Simulation summary

Formula; Space group; System; Theory; Result; measured
TiO2-II; Pbcn; (001) surface, 9.9 Å film; DFT-PBE; electron affinity χ 4.47 eV; TiO2 (rutile, P42/mnm): electron affinity = 4 eV (single crystal, vacuum-reduced n-type, derived using Au work function 4.9 eV, Au Schottky barrier height)
CdMnCl4; P2/m; freestanding sheet, layer count 2; DFT-HSE06; total magnetic moment per atom 0.83 Bohr magnetons per atom; -